Task: estimate the r2SCAN result for a Zn atom (bonded to 4 O; 3.21 Å from the defect) at an O vacancy (charge +2; the missing O was bonded to 1 In, 1 Ga and 2 Zn; nearest metals Ga at 2.4 Å, In at 2.5 Å, Zn at 2.5 Å, Zn at 2.8 Å and Ga at 3.2 Å) in amorphous InGaZnO4 of low density (5.53 g/cm³) (remark: such values missed their lab check; a learned potential made the glass).
Answer: nuclear quadrupole coupling constant C_Q of ⁶⁷Zn 37.7 MHz and EFG asymmetry parameter η 0.13